Compound  System  Method  Remark  Result
Ti in place of one Si atom in the top plane of the Si/Ti-terminated TiSi(210) surface  axes b < c < a  rev-vdW-DF2  -  height of Ti relative to the top atomic plane of the clean surface 0.46 angstrom; Ti displacement from the ideal lattice site 0.46 angstrom; minimum Ti–Si interatomic distance 2.51 angstrom; distance from the Ti atom to its nearest Ti neighbor 2.66 angstrom; Bader net atomic charge Q(Ti) 0.01 e; max. host atom displacement 0.17 angstrom
reaction Hf(cyclo[CCHCHCHCH])Cp(NH)* → Hf(cyclo[CCHCHCHCH])(NH)* + (Cp)* on Hf/N-terminated HfN(100)  -  harmonic transition-state theory on optB88-vdW//rev-vdW-DF2  the same calculation in rev-vdW-DF2 missed its lab check on barriers  lg(k_fwd/s⁻¹) at 200 °C 3.5; lg(k_fwd/s⁻¹) at 300 °C 5.1; lg(k_fwd/s⁻¹) at 400 °C 6.2; log10 of the reverse reaction rate per site in s⁻¹ at unit coverages and 300 °C 9.3